Q: What does DFT-LDA give for an Y substitutional on Sr (YSr) in SrBi$_2$O$_4$ [C2/m] (1 in every 4 substituted) (remark: doubtful: it includes the strain energy of another functional's geometry)?
A: The ΔE$_{sub}$ is -1.21 eV.

Task: estimate the WC result for a Cl substitutional on S (ClS) (next to 3 Sn) in a sheet of TaSn$_2$S$_4$Se$_2$ (1 in every 12 substituted) (remark: doubtful: it includes the strain energy of another functional's geometry).
Answer: ΔE$_{sub}$ -0.69 eV

Task: estimate the DFT-LDA result for a Ge substitutional on In (GeIn) in UNi$_4$In [F$\bar{4}$3m] (1 in every 4 substituted) (remark: doubtful: it includes the strain energy of another functional's geometry).
Answer: ΔE$_{sub}$ -0.20 eV

Q: What does DFT (r2SCAN) give for Na substituting for Ca (next to 5 Ca, 8 Mg and 1 Sc) in Ca3Mg4Sc [P4/mmm] (1 in 12) (remark: doubtful: it includes the strain energy of another functional's geometry)?
A: The ΔE$_{sub}$ is 0.58 eV.